Simulation summary

formula; space group; method; absorption cross section per unit volume of a small sphere in water from 400 to 700 nm [μm²/μm³]; absorption cross section per unit volume of a small sphere in water from 700 to 1350 nm [μm²/μm³]
La3AgZn2; #123; r2SCAN; 22; 5.2
Zr4Ni3Al16; #123; r2SCAN; 14; 5.4
CuZnGa3; #2; r2SCAN; 9.1; 9.1
RhPdAl; #107; r2SCAN; 21; 5.1
Y4ZnSe2S; P2/m; r2SCAN; 28; 9.1
Sc6Ni5Zn; #65; r2SCAN; 20; 10
SrRh2Al10; #63; r2SCAN; 10; 3.2
Ca3Pa2ZrN6; #12; r2SCAN; 8.9; 17
ScPd6In8; R-3; r2SCAN; 14; 6.4
Zr2CO; #166; r2SCAN; 40; 2.9
Ni7Pt; Fm-3m; r2SCAN; 13; 3.5
Rh2In2Sn; #127; r2SCAN; 19; 6.0